Calculated properties

1. low-density amorphous structure of InGaZnO₄ at 4.75 grams per cubic centimetre, Ga atom (bonded to 4 O; 3.99 Å from the defect) at interstitial H (charge +1; as a hydroxyl; nearest metals Ga at 2.2 Å, Zn at 2.3 Å, Zn at 2.4 Å, In at 3.1 Å and Ga at 3.1 Å): LAK on r2SCAN geometries (remark: such values missed their lab check; a learned potential made the glass; includes a lasting rearrangement of the glass) quadrupole coupling C_Q of ⁷¹Ga -14.8 MHz